[DFT-HSE06] monoclinic Hf2CoSb (P21/m): density of states within about 0.4 eV of the Fermi level = 0.425 states/eV per atom
[r²SCAN-L] alpha′-Ag3In (Pm-3m), Ge-for-Ag substitution (Ge_{Ag}), site fraction 1/24: density of states within about 0.4 eV of the Fermi level = 0.324 states/eV per atom
[optB88-vdW] orthorhombic TiRhAs (Pnma), Zr-for-Ti substitution (Zr_{Ti}), Zr doping level: 25% (remark: doubtful: the average over energy may be far from the value at the Fermi level itself, and can even change the other way): density of states within about 0.4 eV of the Fermi level = 0.461 states/eV per atom
[DFT (LDA)] orthorhombic Sc5Ga2Sn (Fmmm), neutral antisite Sc on the Ga sublattice (Sc_{Ga}), 32-atom supercell: density of states within about 0.4 eV of the Fermi level = 1.194 states/eV per atom
[vdW-DF-cx] rhombohedral Ba2Mg17 (R-3m), neutral Mg-site vacancy (V_{Mg}) (10-fold site), 38-atom supercell: density of states within about 0.4 eV of the Fermi level = 0.532 states/eV per atom
[BEEF-vdW] triclinic Y8GaAl2 (P-1), neutral native Al interstitial (Al_{i}), 33-atom supercell: density of states within about 0.4 eV of the Fermi level = 1.035 states/eV per atom
[DFT-HSE06] tetragonal HfCuAl2 (P4/mmm), neutral Hf-site vacancy (V_{Hf}), 32-atom supercell: density of states within about 0.4 eV of the Fermi level = 0.318 states/eV per atom
[OFR2] Co3AlSi5 (C2/c): density of states within about 0.4 eV of the Fermi level = 0.480 states/eV per atom
[DFT-HSE06] tetragonal SrPd4Bi2 (P42/mnm): density of states within about 0.4 eV of the Fermi level = 0.404 states/eV per atom
[r²SCAN+rVV10] Y6Lu2O (Fm-3m): density of states within about 0.4 eV of the Fermi level = 1.251 states/eV per atom
[vdW-DF3-opt2] monoclinic Hf4CN3 (C2/m): density of states within about 0.4 eV of the Fermi level = 0.267 states/eV per atom
[OFR2] Hg4Ag5 (I4/mmm): density of states within about 0.4 eV of the Fermi level = 0.283 states/eV per atom
[mBEEF] tetragonal TiRuAl5 (P4/mmm): density of states within about 0.4 eV of the Fermi level = 0.403 states/eV per atom
[DFT-r2SCAN] Pt3Pd5 (R-3m), Ni substituting for Pd (site 3 of 3), 1 in 20 (remark: doubtful: the cells may be in different spin or electronic states, so their differences needn't come from the stated change): density of states within about 0.4 eV of the Fermi level = 1.306 states/eV per atom
[DFT-HSE06] trigonal TiTa5Al2C4 (P3m1), Mg-for-Ti substitution (Mg_{Ti}), site fraction 1/4: density of states within about 0.4 eV of the Fermi level = 0.215 states/eV per atom
[DFT-r2SCAN] monoclinic TiPt4Pd3Si8 (Pm), neutral Si-site vacancy (V_{Si}) (site 7 of 8), 32-atom supercell: density of states within about 0.4 eV of the Fermi level = 0.362 states/eV per atom
[DFT-r2SCAN] tetragonal Hf12ZrAl3 (P4/mmm), neutral antisite Hf on the Al sublattice (Hf_{Al}) (site 2 of 2), 32-atom supercell: density of states within about 0.4 eV of the Fermi level = 0.995 states/eV per atom
[r²SCAN+SOC] tetragonal PdNiGe (P4/nmm), Au-for-Pd substitution (Au_{Pd}), Au doping level: 12.5%: density of states within about 0.4 eV of the Fermi level = 0.292 states/eV per atom
[DFT-PBEsol] monoclinic Hf7TiMo6 (Pm): density of states within about 0.4 eV of the Fermi level = 1.249 states/eV per atom, energy of mixing from Ti4Mo3 and Hf4Mo3 in the R-3m structure = 7.835 meV/atom
[DFT (LDA)] Mo3VS6Se2 (P3m1), neutral O interstitial, 36-atom cell (remark: doubtful: the cells may differ in a second way, such as a distortion that only some of them made, so their differences needn't come from the stated change): density of states within about 0.4 eV of the Fermi level = 0.225 states/eV per atom, spin polarisation near the Fermi level = -10.42 %, net spin moment of the cell = 1.583 μB, largest spin moment on one atom = 0.506 μB
[HSE12] triclinic VIr8Ni2 (P-1): density of states within about 0.4 eV of the Fermi level = 0.608 states/eV per atom
[DFT-HSE06] Mg3HfIn4 (C2/m): density of states within about 0.4 eV of the Fermi level = 0.403 states/eV per atom
[DFT-PBEsol] orthorhombic Sn2GeSi2 (Imm2), In-for-Si substitution (In_{Si}) (site 4 of 4), In doping level: 12.5%: density of states within about 0.4 eV of the Fermi level = 0.147 states/eV per atom
[DFT-r2SCAN] Ba2DyNbO6 (Fm-3m), Sb substituting for Nb, 1 in 4 (remark: doubtful: the cells may be in different spin or electronic states, so their differences needn't come from the stated change): density of states within about 0.4 eV of the Fermi level = 0.325 states/eV per atom, largest spin moment on one atom = 4.973 μB